Q: What does DFT-LDA give for CoSi (space group Fm$\bar{3}$m) (remark: doubtful: it includes the strain energy of another functional's geometry)?
A: The relative total energy (P213 phase taken as zero) is 762.8 meV atom⁻¹.

Q: What does r2SCAN+rVV10 give for CoGe (space group F$\bar{4}$3m) (remark: doubtful: it includes the strain energy of another functional's geometry)?
A: The relative total energy (P213 phase taken as zero) is 728.7 meV atom⁻¹.